Simulation summary

DFT (PBEsol) gives CsKRb2Te2 (P-3m1) a static k value of 15.